Calculated properties

formula & case & theory & remark & result \\
\hline
amorphous sp²-bonded BN & reaction B-N + H2S → B-SH + H-N of one molecule with one B-N bond, at one 1.46 Å bond picked as typical, with the attacked B bonded to 3 N, and the leaving N to 3 B at angles of 121° and 129° to the bond & PBE0-D3(BJ) on r2SCAN+rVV10 geometries & barely checked against measurements; the glass is a bond-switching model; probably about 0.2 eV too low, to judge by coupled cluster on molecules & E$_{TS}$ (vs. free gas + empty glass) 1.20 eV; barrier height from the molecule's lowest-energy configuration adjacent to the bond 1.70 eV \\
a-Nb$_{2}$O$_{5}$ & reaction Nb-O + H2S → Nb-SH + H-O of one molecule with one Nb-O bond, for one 2.01 Å Nb–O bond chosen for its low-energy transition state, attacked Nb coordinated by 5 O, leaving O by 2 Nb, Nb–O–Nb angle 151° & rev-vdW-DF2 on r2SCAN+rVV10 geometries & barely checked against measurements; a learned potential made the glass; other bonds change too; probably about 0.2 eV too low, to judge by coupled cluster on molecules; the search is unsure in glasses with a metal; the attacked bond doesn't fully break & E$_{TS}$ (vs. free gas + empty glass) 0.21 eV; barrier height from the molecule's lowest-energy configuration adjacent to the bond 0.39 eV \\
a-InGaZnO$_{4}$ & reaction Zn-O + NH3 → Zn-NH2 + H-O of one molecule with one Zn-O bond, one representative 1.97 Å Zn–O bond, attacked Zn bonded to 5 O, leaving O bonded to 1 Ga, 1 Zn and 1 In at 99° and 126° to the bond & r2SCAN on r2SCAN+rVV10 geometries & barely checked against measurements; a learned potential made the glass; other bonds change too; probably about 0.2 eV too low, to judge by coupled cluster on molecules; the search is unsure in glasses with a metal; the attacked bond doesn't fully break & E$_{TS}$ (vs. free gas + empty glass) 2.34 eV \\
amorphous Hf2Si2O5N2 & reaction Hf-N + H2 → Hf-H + H-N of one molecule with one Hf-N bond, mean over 3 typical bonds & rev-vdW-DF2 on r2SCAN+rVV10 geometries & barely checked against measurements; a learned potential made the glass; probably about 0.2 eV too low, to judge by coupled cluster on molecules; the search is unsure in glasses with a metal; at some sites the attacked bond doesn't fully break; at some sites the product is barely a minimum; at some sites a higher saddle may lie on the way; at some sites it includes a lasting rearrangement of the glass & E$_{TS}$ (vs. free gas + empty glass) 2.12 eV \\
a-Si$_{3}$N$_{4}$ surface model with 4.3 NH$_{2}$ sites and 4.3 NH sites per nm² & etch step (*N)3SiF + HF(g) → (*N)2SiF2 + *NH (HF breaking the Si-N back bond, with a neighbouring group of the surface as the proton's relay), at the Si atom initially bonded to one F (1.61 Å) and three N (1.74, 1.74, 1.75 Å), 1.74 Å bond cleaved, 1.16 nm² surface cell & rev-vdW-DF2//r2SCAN+rVV10 & r2SCAN+rVV10 missed its lab check on barriers; a higher saddle may lie on the way; its edge-sharing tetrahedra may be unusually reactive; one patch of a glass that a learned potential made; one site of one small amorphous model; the saddle covers only a later part of the step; the surface is metastable, as it has a lower form & ΔE‡ measured from the separated reactants 1.13 eV \\
a-Si$_{4}$O$_{5}$N$_{2}$ & reaction Si-O + H2 → Si-H + H-O of one molecule with one Si-O bond, single site selected for low E$_{TS}$, d(Si–O) = 1.69 Å, θ(Si–O–Si) = 94°, attacked Si bonded to 3 N + 1 O, leaving O to 2 Si & r2SCAN on r2SCAN+rVV10 geometries & barely checked against measurements; a learned potential made the glass; other bonds change too; probably about 0.2 eV too low, to judge by coupled cluster on molecules & E$_{TS}$ (vs. free gas + empty glass) 1.63 eV; barrier height from the molecule's lowest-energy configuration adjacent to the bond 1.60 eV \\
α-cristobalite SiO2(101) with 4.9 single silanols per nm² & reaction O-InMe2* + H → O-InMe* + CH4 (ligand's removal by a hydrogen atom; following O-H* + InMe3 → O-InMe2* + CH4; the grafted In is bonded to one O and one OH of the surface), 1.63 nm² cell & r2SCAN+rVV10 & not checked against measurements; a lower path may exist & E(TS) − E(separated reactants) -0.32 eV; ΔE‡_rev (adsorbed products → TS) 1.73 eV; overall barrier height including desorption, max(E$_{j}$ − E$_{i}$) over all states i and later states j 0.17 eV \\
x = 1.75 composition of a-SiOₓ modeled by Si$_{40}$O$_{70}$ & reaction Si-Si + HBr → Si-Br + H-Si of one molecule with one Si-Si bond, on average for 3 bonds taken as representative & r2SCAN on r2SCAN+rVV10 geometries & barely checked against measurements; the glass is a bond-switching model; probably about 0.2 eV too low, to judge by coupled cluster on molecules; many such bonds gave no path & E$_{TS}$ (vs. free gas + empty glass) 2.36 eV; barrier height from the molecule's lowest-energy configuration adjacent to the bond 1.46 eV \\